Calculated properties

With ωB97M-V//ωB97X-D3(BJ), we obtain for gaseous CF3Br (name: bromotrifluoromethane) a Br 4p weight in the excess-electron MO of the relaxed anion of 64 %, a C 2s weight in the excess-electron MO of the relaxed anion of 12 %, a C 2p weight in the excess-electron MO of the relaxed anion of 11 %, a F 2p weight in the excess-electron MO of the relaxed anion of 8 % and a fraction of the relaxed anion's excess-electron orbital outside the occupied free-atom shells of 4 %.
Calculations on the Os_Zr defect in monoclinic ZrO2 (charge -3, spin 1/2, about C1 symmetry, nucleus: Zr with 7 O at 2.05 to 2.36 Å, 3.65 Å from the atom with the most spin) with DFT-HSE06 (remark: hardly checked against measurements for such a metal; this charge is never the stable one; the isotropic part lacks core polarization) yield an axial hyperfine parameter b of ⁹¹Zr (defined by A∥ = a + 2b) of -0.67 MHz.
With DLPNO-CCSD(T)/CBS//B3LYP-D4 plus ωB97M-V/SMD solvation with no outer waters and a literature proton hydration energy, we obtain for the ionization equilibrium [AsO2(H3SiO4)(OH)]⁻ ⇌ H⁺ + [AsO3(H3SiO4)]²⁻ in water (ligand, in any protonation state: silicate) (remark: the same calculation in ωB97M-V/SMD missed its lab check; the method's mean absolute error on like measurements is 4.4 log units) an acid dissociation constant (pKa) at 25 °C of 13.0.
With DFT-r2SCAN, we obtain for an In atom (bonded to 6 O at 2.06 to 2.53 Å) in amorphous InZnO_x (In/Zn = 2/1) (pristine structure from quench run 7) (remark: such values missed their lab check, which had only other elements; a learned potential made the glass) an indium-115 quadrupolar coupling C_Q of -269 MHz and an asymmetry η_Q of the quadrupole coupling tensor of 0.73.
With rev-vdW-DF2, we obtain for an ordered monolayer of the alcohol C10H5F17O (R-OH → RO* + ½ H2, R = 1H,1H,2H,2H-perfluorodecyl) on clean RuAl(110) surface (molecular coverage 3.19 nm⁻², 2 per periodic cell) (remark: r2SCAN+rVV10's magnetism here may be an artefact) a number of tail bonds in the gauche conformation of 0 per cell, an average number of molecule–surface bonds of 3 per molecule, a mean bond length between adsorbate O and surface Al of 1.97 Å and a mean bond length between adsorbate O and surface Ru of 2.34 Å.
Calculations on the Y_C defect in diamond (C) (charge 0, spin 1/2, about Cs symmetry, nucleus: C with 4 C at 1.50 to 1.59 Å and 1 Y at 2.39 Å, 1.5 Å from the atom with the most spin, mean of 2 alike) with r2SCAN on HSE06 geometries yield a spin density integrated over the atom's Voronoi cell of -0.002 electrons.
Calculations on cyclo[CCHCHCHCHCH] adsorbed on Si-terminated tetragonal WSi2(112) precovered with 14.5 Si per nm² (simulation cell of 1.24 nm² in the surface plane) with rev-vdW-DF2 (remark: the surface itself rearranges; the layer rearranges into a lower form than its reference; the search may have missed a lower arrangement of the layer) yield a minimum bond length from adsorbed-species carbon to surface silicon of 1.88 Å and a longest carbon-carbon bond length in the adsorbate of 1.41 Å.
With harmonic transition-state theory on RPBE//rev-vdW-DF2, we obtain for CHCNH2(a) → CHCNH(a) + H(a) on CoSi2(110)-Co/Si a base-10 logarithm of the forward reaction rate constant in s⁻¹ at 200 °C of -1.3, a base-10 logarithm of the forward reaction rate constant in s⁻¹ at 300 °C of 1.1, a base-10 logarithm of the forward reaction rate constant in s⁻¹ at 400 °C of 2.8, a log₁₀(k_−1/s⁻¹), reverse step, per site with θ = 1 for each reacting adsorbate, T = 300 °C of 4.8 and a log10 of the probability of reaction per surface impingement from the gas at 300 °C of -0.1.
With RPBE//rev-vdW-DF2, we obtain for the dissociation of adsorbed MoOF4 into adsorbed MoF4 and O on F-precovered Mo(110) (10.7 F atoms per nm²) (simulation cell of 1.12 nm² in the surface plane) (remark: the layer has a lower arrangement that the search missed; the layer rearranges into a higher form than its reference, and a lower one may exist; the barrier may be far too high, as the top wasn't joined to the reactant; no saddle, as the path falls straight to the products) a barrier along the proposed path, relative to the gas-phase reactant of -0.02 eV.
Calculations on H interstitial near the 4H-SiC(11-20)/nitrided SiO2 interface (0.2 Å into the 4H-SiC from interface 1, bonded to 1 N at charge +1, bonded to 1 Si at charge -1) with DFT-HSE06 (remark: one site in one model; this method missed its lab check) yield an isotropic HFCC (1H) of the atom with the largest spin population, charge state 0 of 1158.9 MHz.
Calculations on interstitial O near the a-ZrO2/a-SiO2 interface (depth 0.4 Å in amorphous ZrO2 measured from interface 1, bonds to 1 O and 1 Zr in the +2 charge state and to 1 Si and 1 Zr in the -2 state) with DFT-HSE06 (remark: one site in one model; a metastable level; includes a wider rearrangement of the stack; not converged with the cell's size; this method missed its lab check) yield an E_t − E_v (+1/-2), a-ZrO2 of 1.34 eV, an E_t − E_v (0/-1), a-ZrO2 of 1.57 eV, a (0/-1) charge transition level below the CBM of amorphous ZrO2 of 3.49 eV, an E_t − E_v (0/-1), a-SiO2 of 2.34 eV, a (0/-1) charge transition level below the CBM of amorphous SiO2 of 5.13 eV and an E_t − E_v (-1/-2), a-ZrO2 of 1.12 eV.
Calculations on a C atom (bonded to O and 2 C, and to O of the surface) of intact adsorbed acetylacetone (enol) on clean bixbyite In2O3(111) surface (0.56 nm⁻² coverage) with r2SCAN ΔSCF on r2SCAN+rVV10 geometries (remark: at best metastable, as a reacted form is lower) yield a C 1s core-level binding energy (CLBE, from the surface's pre-adsorption vacuum level, aligned to one measured peak) of 292.83 eV.
With DFT-HSE06, we obtain for a Ge vacancy with added 3 H near the interface of pseudomorphic Si0.5Ge0.5 on Si(001) (3.5 Å into the Si0.5Ge0.5 from interface 1) (remark: one site in one model; this method missed its lab check) an E(0/-1) − E_V, with E_V of Si0.5Ge0.5 of 0.31 eV.
With ωB97M-V/SMD//B3LYP-D4, we obtain for aqueous-phase silicon–oxygen bond scission by HF2⁻ in silicon oxynitride modeled as the Si(OH)3-OSi(NH2)3 cluster (3 extra explicit H2O, [etchant] = 1 M, associative pathway) (remark: this method missed its lab check; the change with temperature is unreliable) a largest free energy barrier at 80 °C measured from the reactants or any preceding minimum of 42.4 kJ mol⁻¹ and a log10 of the per-bond transition state theory rate in s⁻¹ at 80 °C in 1 M etchant of 6.6.
Calculations on the etch step COF2(g) → COF (on 1 As) + F (on 1 Ga) (COF2 breaking its C-F bond) on clean GaAs(110) surface (periodic slab with a lateral area of 1.35 nm²) with r2SCAN+rVV10 yield a dipole change Δμ per cell along the outward surface normal (adsorbed-product state minus starting surface) of -0.27 e Å.
Calculations on the (20-25)[1-210] symmetric tilt grain boundary of hcp Hf with r2SCAN + Landauer transport (remark: this method missed its lab check; a lower structure may exist) yield a resistance–area product (RA) of 1.64 fΩ m², a mean electron reflection probability of 47.8 % and a Landauer conductance per unit area of 0.2913 ×10¹⁵ S/m².